Computed values

- L21 Co2FeAl: PBEsol (remark: doubtful: the average over energy may be far from the value at the Fermi level itself, and can even change the other way) spin polarization ratio near the Fermi energy -4.14 %
- MnPt3, (111) film, about 9 Å thick, with Ta for the outermost Mn: PBE spin polarization ratio near the Fermi energy 29.01 %, highest spin moment of any atom 3.799 μB
- MnBi(10-10) (P63/mmc, hexagonal), d_slab = 7.3 Å: PBEsol (remark: doubtful) spin polarization ratio near the Fermi energy -10.76 %
- VRu2Fe (Fm-3m, cubic), Mo incorporated on the vanadium sublattice, 1/8 substitution: PBEsol (remark: doubtful: the average over energy may be far from the value at the Fermi level itself, and can even change the other way) spin polarization ratio near the Fermi energy -21.13 %
- MnFeP2Te6, sheet: PBE (remark: doubtful) spin polarization ratio near the Fermi energy -17.40 %
- CaIrO3 (Cmcm, orthorhombic), neutral Ca vacancy, 30-atom supercell: PBEsol (remark: doubtful) spin polarization ratio near the Fermi energy -0.10 %, net spin magnetization integrated over the cell 0.988 μB, highest spin moment of any atom 0.140 μB
- K2OsBr6 (Fm-3m, cubic), Se incorporated on the Br sublattice, 1/24 substitution: LDA spin polarization ratio near the Fermi energy -37.66 %, net spin magnetization integrated over the cell 4.895 μB, highest spin moment of any atom 1.349 μB
- TiCo (Pm-3m, cubic), W incorporated on the Ti sublattice, 1/16 substitution: PBEsol spin polarization ratio near the Fermi energy 9.23 %